- further O atom added to Ru(0001) with an existing O coverage of 10.1 atoms nm⁻², slab area 1.59 × 10⁻¹⁴ cm² per cell: r2SCAN+rVV10//rev-vdW-DF2 (remark: the same calculation in rev-vdW-DF2 missed its lab check on clean surfaces; the clean surface's cell may differ in width) change in adsorption energy from the clean surface (positive if weaker) 0.82 eV